DFT results

orthorhombic SrSnO₃ (Pnma), shear strain of +3.6% between the [001] and [010] directions / r2SCAN meta-GGA / hole mass (harmonic mean over directions): 1.837 m_e / energy relative to the unstrained cell: 4.778 meV/atom / shear stress: 3.205 GPa
C₂₄H₁₆ (P2₁), pressure: 8 GPa / r2SCAN+D3(BJ) (remark: doubtful: the cell isn't fully relaxed) / hole mass (harmonic mean over directions): 0.966 m_e
O1 Zn1 (P3m1), +1.2% uniaxial deformation along [112̄0] / DFT (PBEsol) / hole mass (harmonic mean over directions): 0.386 m_e / median energy of the optical transitions: 5.720 eV / energy relative to the unstrained cell: 0.588 meV/atom / uniaxial stress, positive in tension: 1.390 GPa; vs observed: unstrained O1 Zn1 (P63mc): hole mass 0.59 m_e (overall value)
O5 Pb2 Sc2 (P4/mmm) / r2SCAN+rVV10 / hole mass (harmonic mean over directions): 0.622 m_e